Calculated properties

AgAlSeS (Pna2<sub>1</sub>) by HSE06 → calculated E<sub>g</sub>^dir 2.89 eV, calculated band gap with SOC 2.86 eV